Formula	System	Method	Remark	Length of the Cl–B bond [Å]	Bond length between adsorbate Cl and surface Co [Å]	Vertical offset Δz from the highest non-H atom of the pre-adsorption surface [Å]
bare Co(0001) surface	Cl atom (in BCl2; bonded to B, and to Co of the surface; one of 2 alike) of the adsorbed product of the step BCl3 → BCl2* + Cl*, coverage 1.19 × 10¹⁴ cm⁻²	r2SCAN+rVV10	the product may have lower forms	1.83	2.55	2.6